CaSO3 (space group P-3, #147) by HSE06 => computed direct gap E_g^dir 4.30 eV
Li2HgZn2SnS6 (space group P-4) by HSE06 => computed direct gap E_g^dir 2.63 eV, computed E_g (with SOC) 2.60 eV
KNaLa2V2O8 (space group P21/m, #11) by HSE06 => computed direct gap E_g^dir 3.08 eV
GaAl2RhO6 (space group R3, #146) by HSE06 => computed direct gap E_g^dir 4.38 eV, crystallographic density D_x 5.78 g/cm^3, decomposition energy (negative if stable) 50 meV per atom
ZnCoS2 (space group I-42d, #122) by HSE06 => computed direct gap E_g^dir 3.34 eV
BaCu2TeSe (space group Pnma, #62) by HSE06+D3 => computed direct gap E_g^dir 1.33 eV, computed E_g (with SOC) 1.22 eV, crystallographic density D_x 6.98 g/cm^3, decomposition energy (negative if stable) -12 meV per atom
Rb3Nd3SeS5 (space group P63) by r²SCAN (remark: 4f levels left out) => computed direct gap E_g^dir 2.96 eV
InAlN2 (space group Cm) by HSE06 => computed direct gap E_g^dir 2.54 eV, computed E_g (with SOC) 2.54 eV; vs experimental value: Al0.5In0.5N (alloy, wurtzite, P63mc): optical gap = 2.56 eV (film, sputtered on sapphire, degenerate n-type 10^20-10^21 cm-3, Burstein-Moss shifted)
SrLaCrGeO6 (space group F-43m) by HSE06 => computed direct gap E_g^dir 3.65 eV
Ra2ScPaO6 (space group Fm-3m, #225) by HSE06 => computed direct gap E_g^dir 5.40 eV
Li2MoO4 (space group Fd-3m, #227) by HSE06 => computed direct gap E_g^dir 5.50 eV
AlSbSiO6 (space group P42nm, #102) by HSE06 => computed direct gap E_g^dir 4.64 eV
monoclinic NbO(PO4) (space group P21/c) by HSE06 => computed direct gap E_g^dir 4.10 eV, computed E_g (with SOC) 4.10 eV
AlTaN2 (space group P63/mmc, #194) by r²SCAN => computed direct gap E_g^dir 1.72 eV
SnSO4 (space group Pnma) by HSE06 => computed direct gap E_g^dir 5.47 eV
TlAlAs2 (space group I-42d, #122) by HSE06 => computed direct gap E_g^dir 0.65 eV, computed E_g (with SOC) 0.55 eV